Calculations on YNi4Cu [P-6m2] with DFT (r2SCAN) yield a stiffness coefficient c11 of 243 GPa, a stiffness coefficient c12 of 110 GPa, a stiffness coefficient c13 of 102 GPa, a stiffness coefficient c33 of 300 GPa and a stiffness coefficient c44 of 72.1 GPa.